{"formula": "Ba2 Ca2 P2 Se1", "sg": "#139", "case": "electrons in the conduction band", "xc": "r2SCAN + SOC", "remark": "The undoped crystal's own electrons and holes change the coefficient by 10 μV/K or more up to 10¹⁹ per cm³ at 900 K, and the second set's often at heavier doping and lower temperature too. Those values hang on the gap, and on giving electrons and holes the same relaxation time. r2SCAN usually makes a gap too narrow. HSE06 gives these bands a gap of 1.00 eV", "thermopower at 900 K for a doping level of 1e+18 cm⁻³ [μV K⁻¹]": -257, "thermopower at 900 K for a doping level of 1e+19 cm⁻³ [μV K⁻¹]": -340, "thermopower at 900 K for a doping level of 1e+20 cm⁻³ [μV K⁻¹]": -175}
{"formula": "Ba1 Ca2 H14 Ti2", "sg": "#139", "case": "mobile holes (h⁺)", "xc": "HSE06 + SOC", "thermopower at 900 K for a doping level of 1e+18 cm⁻³ [μV K⁻¹]": 688, "thermopower at 900 K for a doping level of 1e+19 cm⁻³ [μV K⁻¹]": 490, "thermopower at 900 K for a doping level of 1e+20 cm⁻³ [μV K⁻¹]": 292, "thermopower at 900 K for a doping level of 1e+21 cm⁻³ [μV K⁻¹]": 100}
{"formula": "Na3POS3", "sg": "Cmc21", "case": "electrons", "xc": "r2SCAN + SOC", "thermopower at 900 K for a doping level of 1e+18 cm⁻³ [μV K⁻¹]": -637, "thermopower at 900 K for a doping level of 1e+19 cm⁻³ [μV K⁻¹]": -440, "thermopower at 900 K for a doping level of 1e+20 cm⁻³ [μV K⁻¹]": -254, "thermopower at 900 K for a doping level of 1e+21 cm⁻³ [μV K⁻¹]": -114}
{"formula": "Ba2CaSi4B2O14", "sg": "I-42m", "case": "holes", "xc": "HSE06 + SOC", "remark": "The holes are so heavy that they may hop rather than move in bands, which the calculation assumes", "thermopower at 900 K for a doping level of 1e+18 cm⁻³ [μV K⁻¹]": 869, "thermopower at 900 K for a doping level of 1e+19 cm⁻³ [μV K⁻¹]": 671, "thermopower at 900 K for a doping level of 1e+20 cm⁻³ [μV K⁻¹]": 472, "thermopower at 900 K for a doping level of 1e+21 cm⁻³ [μV K⁻¹]": 271}
{"formula": "SnHPO3", "sg": "Cc", "case": "holes", "xc": "HSE06 + SOC", "thermopower at 900 K for a doping level of 1e+18 cm⁻³ [μV K⁻¹]": 699, "thermopower at 900 K for a doping level of 1e+19 cm⁻³ [μV K⁻¹]": 501, "thermopower at 900 K for a doping level of 1e+20 cm⁻³ [μV K⁻¹]": 305, "thermopower at 900 K for a doping level of 1e+21 cm⁻³ [μV K⁻¹]": 125}
{"formula": "O11 Pb9 Ti1", "sg": "#75", "case": "mobile holes (h⁺)", "xc": "HSE06 + SOC", "thermopower at 900 K for a doping level of 1e+18 cm⁻³ [μV K⁻¹]": 720, "thermopower at 900 K for a doping level of 1e+19 cm⁻³ [μV K⁻¹]": 522, "thermopower at 900 K for a doping level of 1e+20 cm⁻³ [μV K⁻¹]": 324, "thermopower at 900 K for a doping level of 1e+21 cm⁻³ [μV K⁻¹]": 130}
{"formula": "Bi2SeS2", "sg": "Immm", "case": "electrons", "xc": "r2SCAN + SOC", "remark": "The undoped crystal's own electrons and holes change the coefficient by 10 μV/K or more up to 10¹⁹ per cm³ at 600 K and up to 10¹⁹ at 900 K, and the second set's often at heavier doping and lower temperature too. Those values hang on the gap, and on giving electrons and holes the same relaxation time. r2SCAN usually makes a gap too narrow. HSE06 gives these bands a gap of 0.41 eV", "thermopower at 900 K for a doping level of 1e+18 cm⁻³ [μV K⁻¹]": -81, "thermopower at 900 K for a doping level of 1e+19 cm⁻³ [μV K⁻¹]": -165, "thermopower at 900 K for a doping level of 1e+20 cm⁻³ [μV K⁻¹]": -201, "thermopower at 900 K for a doping level of 1e+21 cm⁻³ [μV K⁻¹]": -80}
{"formula": "ullmannite-type BiIrS", "case": "mobile holes (h⁺)", "xc": "r2SCAN + SOC", "remark": "The undoped crystal's own electrons and holes change the coefficient by 10 μV/K or more up to 10¹⁹ per cm³ at 900 K, and the second set's often at heavier doping and lower temperature too. Those values hang on the gap, and on giving electrons and holes the same relaxation time. r2SCAN usually makes a gap too narrow. HSE06 gives these bands a gap of 1.20 eV", "thermopower at 900 K for a doping level of 1e+18 cm⁻³ [μV K⁻¹]": 193, "thermopower at 900 K for a doping level of 1e+19 cm⁻³ [μV K⁻¹]": 445, "thermopower at 900 K for a doping level of 1e+20 cm⁻³ [μV K⁻¹]": 294, "thermopower at 900 K for a doping level of 1e+21 cm⁻³ [μV K⁻¹]": 116}
{"formula": "Zn3BeSe4", "sg": "P-43m", "case": "electrons", "xc": "HSE06 + SOC", "thermopower at 900 K for a doping level of 1e+18 cm⁻³ [μV K⁻¹]": -408, "thermopower at 900 K for a doping level of 1e+19 cm⁻³ [μV K⁻¹]": -218, "thermopower at 900 K for a doping level of 1e+20 cm⁻³ [μV K⁻¹]": -78}
{"formula": "YBiSn2O7", "sg": "Imma", "case": "holes", "xc": "r2SCAN + SOC", "thermopower at 900 K for a doping level of 1e+18 cm⁻³ [μV K⁻¹]": 716, "thermopower at 900 K for a doping level of 1e+19 cm⁻³ [μV K⁻¹]": 518, "thermopower at 900 K for a doping level of 1e+20 cm⁻³ [μV K⁻¹]": 324, "thermopower at 900 K for a doping level of 1e+21 cm⁻³ [μV K⁻¹]": 155}
{"formula": "Ca3 O4 Zn1", "sg": "#31", "case": "electrons in the conduction band", "xc": "r2SCAN + SOC", "thermopower at 900 K for a doping level of 1e+18 cm⁻³ [μV K⁻¹]": -528, "thermopower at 900 K for a doping level of 1e+19 cm⁻³ [μV K⁻¹]": -331, "thermopower at 900 K for a doping level of 1e+20 cm⁻³ [μV K⁻¹]": -151}
{"formula": "thallium tetrafluoroaluminate", "sg": "#140", "case": "electrons in the conduction band", "xc": "r2SCAN + SOC", "thermopower at 900 K for a doping level of 1e+18 cm⁻³ [μV K⁻¹]": -702, "thermopower at 900 K for a doping level of 1e+19 cm⁻³ [μV K⁻¹]": -504, "thermopower at 900 K for a doping level of 1e+20 cm⁻³ [μV K⁻¹]": -309, "thermopower at 900 K for a doping level of 1e+21 cm⁻³ [μV K⁻¹]": -133}
{"formula": "tetraindium tritelluride", "sg": "#58", "case": "electrons in the conduction band", "xc": "r2SCAN + SOC", "remark": "The undoped crystal's own electrons and holes change the coefficient by 10 μV/K or more up to 10¹⁸ per cm³ at 600 K and up to 10¹⁹ at 900 K, and the second set's often at heavier doping and lower temperature too. Those values hang on the gap, and on giving electrons and holes the same relaxation time. r2SCAN usually makes a gap too narrow. HSE06 gives these bands a gap of 0.44 eV", "thermopower at 900 K for a doping level of 1e+18 cm⁻³ [μV K⁻¹]": -130, "thermopower at 900 K for a doping level of 1e+19 cm⁻³ [μV K⁻¹]": -282, "thermopower at 900 K for a doping level of 1e+20 cm⁻³ [μV K⁻¹]": -223, "thermopower at 900 K for a doping level of 1e+21 cm⁻³ [μV K⁻¹]": -83}
{"formula": "SrP", "sg": "P-62m", "case": "electrons", "xc": "HSE06 + SOC", "thermopower at 900 K for a doping level of 1e+18 cm⁻³ [μV K⁻¹]": -593, "thermopower at 900 K for a doping level of 1e+19 cm⁻³ [μV K⁻¹]": -401, "thermopower at 900 K for a doping level of 1e+20 cm⁻³ [μV K⁻¹]": -227, "thermopower at 900 K for a doping level of 1e+21 cm⁻³ [μV K⁻¹]": -125}
{"formula": "N8 O6 P6 Sr3", "sg": "#147", "case": "mobile holes (h⁺)", "xc": "HSE06 + SOC", "thermopower at 900 K for a doping level of 1e+18 cm⁻³ [μV K⁻¹]": 701, "thermopower at 900 K for a doping level of 1e+19 cm⁻³ [μV K⁻¹]": 503, "thermopower at 900 K for a doping level of 1e+20 cm⁻³ [μV K⁻¹]": 304, "thermopower at 900 K for a doping level of 1e+21 cm⁻³ [μV K⁻¹]": 109}
{"formula": "B6 Ca1 O18 Sr6 Zr1", "sg": "#148", "case": "mobile holes (h⁺)", "xc": "r2SCAN + SOC", "remark": "The holes are so heavy that they may hop rather than move in bands, which the calculation assumes", "thermopower at 900 K for a doping level of 1e+18 cm⁻³ [μV K⁻¹]": 848, "thermopower at 900 K for a doping level of 1e+19 cm⁻³ [μV K⁻¹]": 649, "thermopower at 900 K for a doping level of 1e+20 cm⁻³ [μV K⁻¹]": 451, "thermopower at 900 K for a doping level of 1e+21 cm⁻³ [μV K⁻¹]": 253}